Computed values

V₂MoRh (space group P4/mmm, #123) by r²SCAN -> mean spins with what they induce (V) 0.37 μB
KEuCuH₄ (space group P2₁/m, #11) by r²SCAN+U -> mean spins with what they induce (Eu) 6.99 μB
K₃Sr₂RuO₆ (space group C2/m, #12) by r²SCAN -> mean spins with what they induce (Ru) 3 μB
CuMn2O6 (space group P-31m) by r²SCAN -> mean spins with what they induce (Mn) 1.49 μB
KMnAcCl6 (space group P-31c) by r²SCAN+U+rVV10 -> mean spins with what they induce (Mn) 5 μB
NaLiTcBr₆ (space group P3̄1c, #163) by r²SCAN+rVV10 -> mean spins with what they induce (Tc) 3 μB
RbVBr₃ (space group P6₃/mmc, #194) by r²SCAN+U+rVV10 -> mean spins with what they induce (V) 3 μB
h-LiMnBO₃ by r²SCAN+U -> mean spins with what they induce (Mn) 5 μB
CuAlTeO₆ (space group P4₂nm, #102) by r²SCAN -> mean spins with what they induce (Cu) 1.9 μB
caledonite (Pb₅Cu₂(CO₃)(SO₄)₃(OH)₆) by r²SCAN+U+rVV10 -> mean spins with what they induce (Cu) 1 μB
NiIr3 (space group Cmmm) by r²SCAN -> mean spins with what they induce (Ni) 1.16 μB
MnIn(BO₃)₂ (space group P1̄, #2) by r²SCAN+U -> mean spins with what they induce (Mn) 4 μB
Na₂CrF₄ (space group P2₁/c, #14) by r²SCAN+U -> mean spins with what they induce (Cr) 4 μB
LaNiRhSi₂ (space group I4̄m2, #119) by r²SCAN -> mean spins with what they induce (Ni) 0.60 μB, mean spins with what they induce (Rh) 0.35 μB
CaCu₂O₃ (space group Pmmn, #59) by r²SCAN -> mean spins with what they induce (Cu) 0.65 μB
CrV2O6 (space group P42/mnm) by r²SCAN -> mean spins with what they induce (Cr) 2.77 μB, mean spins with what they induce (V) 0.61 μB